α-cristobalite SiO2(101) surface with 4.9 single silanol groups/nm², reaction O-Si(OH)(OEt)2* + H2O → O-Si(OH)2(OEt)* + EtOH (co-reactant's ligand exchange; following O-H* + Si(OEt)4 → O-Si(OEt)3* + EtOH and then O-Si(OEt)3* + H2O → O-Si(OH)(OEt)2* + EtOH; the grafted Si is bonded to one O of the surface), 1.63 nm² cell by r2SCAN+rVV10 (remark: charges from the smooth valence density) -> atoms-in-molecules (Bader) charge on the reacting silicon in the activated complex 3.24 e
(0001) β-Si3N4 bearing 6.0 Si-H bonds and 6.0 NH groups per nm², etch step (*N)2(*NH)SiH + HF(g) + HF(g) → (*N)2(*NH)SiF + HF(g) + H2(g) (HF replacing H, with a second HF as the proton's relay), 1.50 nm² cell by r2SCAN+rVV10 (remark: charges from the smooth valence density) -> Bader charge Q_B (reacting Si, TS) 3.05 e